Task: estimate the rev-vdW-DF2 result for the neutral Sb self-interstitial in rhombohedral Sb2Te3 [No. 166] (35-atom cell, Sb-rich growth conditions) (remark: doubtful).
Answer: defect formation energy 2.04 eV

Task: estimate the PBE+D3(BJ) result for BiSbSe2Te [No. 10].
Answer: volume 29.0 Å³ per atom

Q: What does GGA-PBE give for Y2TaNbO8 [No. 3]?
A: The volume is 12.5 Å³ per atom.

Task: estimate the r²SCAN result for a Bi-for-Se substitution in Pb3S2Se [No. 139] (sublattice concentration 1/5).
Answer: lattice constant a 4.285 Å, lattice constant c 18.25 Å, mean distance from the doped site to its 6 nearest neighbours 3.125 Å and change in volume per atom 1.100 %

Q: What does GGA-PBEsol give for a B-for-C substitution (site 3 of 3) in ZrTa5C6 [No. 164] (x_B = 4.17%)?
A: The lattice constant a is 3.170 Å, the lattice constant c is 15.53 Å, the mean distance from the doped site to its 6 nearest neighbours is 2.247 Å and the change in volume per atom is 0.338 %.

Task: estimate the GGA-PBE result for the (010) surface of orthorhombic ZnGeN2 [Pna21] (9.7 Å film).
Answer: surface energy 1.56 J/m²

Q: What does DFT-LDA give for a neutral Te-on-Se antisite in TlBiSeTe [R3m] (28-atom cell, from the pure elements)?
A: The defect formation energy is 0.38 eV.

Q: What does GGA-PBEsol give for a neutral Si vacancy in TaSiC2 [P63mc] (32-atom cell)?
A: The density of states within about 0.4 eV of the Fermi level is 0.342 states/eV per atom.